Calculated properties

When the gas-phase oxygen transfer Cu(hfac) + N2O → CuO(hfac) + N2 (hfac: hexafluoroacetylacetonate) is calculated with ωB97X-D3(BJ), the entropy change of the reaction at 298 K and 1 bar is 7.7 J/(mol K) and the zero-point energy correction to the reaction enthalpy is -9.1 kJ mol⁻¹.

We ran ωB97X-D3(BJ) on the gas-phase abstraction Hf(N(CH3)2)3Cp + CH3 → Hf(CH3NCH2)(N(CH3)2)2Cp + CH4 and found that its entropy change of the reaction at 298 K and 1 bar is -15.3 J/(mol K) and its zero-point energy correction to the reaction enthalpy is 6.6 kJ mol⁻¹.

When the gas-phase protolysis Ni(tmeda)Cl2 + H2O2 → Ni(tmeda)(OOH)Cl + HCl (tmeda: tetramethylethylenediamine) is calculated with ωB97X-D3(BJ), the entropy change of the reaction at 298 K and 1 bar is -17.0 J/(mol K) and the zero-point energy correction to the reaction enthalpy is -11.1 kJ mol⁻¹.

When the gas-phase reaction Hf(OMe)3(OSiMe3) → Hf(OMe)3 + OSiMe3 is calculated with PBE0-D3(BJ) (remark: not checked against measurements), the entropy change of the reaction at 298 K and 1 bar is 193 J/(mol K).

When the gas-phase ligand exchange Pt(CH3)2(cod) + BCl3 → Pt(CH3)(cod)Cl + BCl2CH3 (cod: 1,5-cyclooctadiene) is calculated with ωB97X-D3(BJ), the entropy change of the reaction at 298 K and 1 bar is 18.7 J/(mol K) and the zero-point energy correction to the reaction enthalpy is 2.3 kJ mol⁻¹.

When the formation of Sn(CH₂)(CH₃)₃ and HBr from Sn(CH₃)₄ and a free Br atom via gas-phase abstraction is calculated with ωB97X-D3(BJ), the entropy change of the reaction at 298 K and 1 bar is 57.9 J/(mol K) and the zero-point energy correction to the reaction enthalpy is -20.3 kJ mol⁻¹.

We ran ωB97X-D3(BJ) on the gas-phase ligand exchange ZnH(C2H5) + SiH4 → ZnH2 + SiH3CH2CH3 and found that its entropy change of the reaction at 298 K and 1 bar is -3.9 J/(mol K) and its zero-point energy correction to the reaction enthalpy is -0.2 kJ mol⁻¹.

When the gas-phase ligand-exchange reaction SnHCl + SiH₄ → SnH₂ + SiH₃Cl is calculated with ωB97X-D3(BJ), the entropy change of the reaction at 298 K and 1 bar is 2.0 J/(mol K) and the zero-point energy correction to the reaction enthalpy is -3.4 kJ mol⁻¹.

When the gas-phase oxidative addition WCp2 + H2S → WHCp2(SH) is calculated with ωB97X-D3(BJ), the entropy change of the reaction at 298 K and 1 bar is -171.7 J/(mol K) and the zero-point energy correction to the reaction enthalpy is 17.9 kJ mol⁻¹.

When the reaction of Sc(N(CH₃)₂)3 with Al(CH₃)₃ in the gas phase to give Sc(N(CH₃)₂)2(CH₃) and Al(N(CH₃)₂)(CH₃)₂ is calculated with ωB97X-D3(BJ), the entropy change of the reaction at 298 K and 1 bar is 6.2 J/(mol K) and the zero-point energy correction to the reaction enthalpy is 0.9 kJ mol⁻¹.

We ran ωB97X-D3(BJ) on the gas-phase protolysis Mo(CH2CHCH2)Cp(CO)2 + CH3OH → Mo(CH2CHCH2)(CH3O)(CO)2 + CpH and found that its entropy change of the reaction at 298 K and 1 bar is 32.5 J/(mol K).

When the gas-phase protolysis MoH2Cp2 + (CH3)3CNH2 → MoH((CH3)3CNH)Cp2 + H2 is calculated with ωB97X-D3(BJ), the entropy change of the reaction at 298 K and 1 bar is -57.5 J/(mol K) and the zero-point energy correction to the reaction enthalpy is -20.4 kJ mol⁻¹.

We ran ωB97X-D3(BJ) on the gas-phase insertion ScCp2Cl + SiF2 → Sc(SiClF2)Cp2 (remark: the bond is only partly broken in the product) and found that its entropy change of the reaction at 298 K and 1 bar is -179.9 J/(mol K) and its zero-point energy correction to the reaction enthalpy is 6.9 kJ mol⁻¹.

We ran ωB97X-D3(BJ) on the gas-phase oxidative addition Ir(EtCp)(CO) + SiH4 → IrH(EtCp)(SiH3)(CO) and found that its entropy change of the reaction at 298 K and 1 bar is -169.8 J/(mol K) and its zero-point energy correction to the reaction enthalpy is 12.5 kJ mol⁻¹.

When the gas-phase proton-transfer reaction Rh(CH₃O)₂Cl + CH₃OH → Rh(CH₃O)₃ + HCl is calculated with ωB97X-D3(BJ), the entropy change of the reaction at 298 K and 1 bar is -33.5 J/(mol K) and the zero-point energy correction to the reaction enthalpy is -11.2 kJ mol⁻¹.

We ran ωB97X-D3(BJ) on the gas-phase reaction of MoO₂I₂ with (CH₃)₂NNH₂ giving MoO₂(CH₃N(CH₃)NH)I and HI and found that its entropy change of the reaction at 298 K and 1 bar is -32.4 J/(mol K) and its zero-point energy correction to the reaction enthalpy is -12.5 kJ mol⁻¹.

When vapor-phase N₂H₄ addition to CrO₂Cl₂ producing CrO(NH₂NH)(OH)Cl₂ is calculated with ωB97X-D3(BJ) (remark: spin-contaminated; hybrids probably favor this open-shell state too much), the entropy change of the reaction at 298 K and 1 bar is -156.1 J/(mol K) and the zero-point energy correction to the reaction enthalpy is 0.6 kJ mol⁻¹.

When the gas-phase reaction LaCp2(NCO) → LaCp2 + NCO is calculated with PBE0-D3(BJ) (remark: not checked against measurements), the entropy change of the reaction at 298 K and 1 bar is 157 J/(mol K).

When the gas-phase ligand-exchange reaction Ta(CH₃)₃Cl₂ + AlCl₃ → Ta(CH₃)₂Cl₃ + Al(CH₃)Cl₂ is calculated with ωB97X-D3(BJ), the entropy change of the reaction at 298 K and 1 bar is 17.2 J/(mol K) and the zero-point energy correction to the reaction enthalpy is 1.9 kJ mol⁻¹.

When the gas-phase abstraction Nb(CH3O)5 + O → Nb(CH3O)4(HCHO) + OH is calculated with ωB97X-D3(BJ), the entropy change of the reaction at 298 K and 1 bar is 32.2 J/(mol K) and the zero-point energy correction to the reaction enthalpy is -16.7 kJ mol⁻¹.

When the gas-phase ligand exchange Ir(Me-amd)(CO)2 + SiH3N(CH3)2 → Ir(N(CH3)2)(CO)2 + SiH3N(C(CH3)(NCH3))(CH3) (Me-amd: N,N'-dimethylacetamidinate) is calculated with ωB97X-D3(BJ), the entropy change of the reaction at 298 K and 1 bar is -9.4 J/(mol K) and the zero-point energy correction to the reaction enthalpy is 2.2 kJ mol⁻¹.

We ran ωB97X-D3(BJ) on the gas-phase reaction Pt(acac)2 + O → Pt(CH₃C(O)CHC(CH₂)O)(acac) + OH (acac: acetylacetonate) and found that its entropy change of the reaction at 298 K and 1 bar is 30.9 J/(mol K) and its zero-point energy correction to the reaction enthalpy is -13.0 kJ mol⁻¹.

We ran ωB97X-D3(BJ) on the gas-phase oxygen transfer Rh(Me-amd)(CO)2 + N2O → RhO(Me-amd)(CO)2 + N2 (Me-amd: N,N'-dimethylacetamidinate) (remark: a species has a lower, rearranged form) and found that its entropy change of the reaction at 298 K and 1 bar is 8.6 J/(mol K) and its zero-point energy correction to the reaction enthalpy is -9.5 kJ mol⁻¹.

When the gas-phase silylation Rh(hfac)(CO)2 + SiHCl3 → Rh(SiCl3)(CO)2 + Hhfac (Hhfac: hexafluoroacetylacetone (enol), hfac: hexafluoroacetylacetonate) is calculated with ωB97X-D3(BJ) (remark: an atom bridges the metal and another atom in the product), the entropy change of the reaction at 298 K and 1 bar is 34.1 J/(mol K) and the zero-point energy correction to the reaction enthalpy is 3.3 kJ mol⁻¹.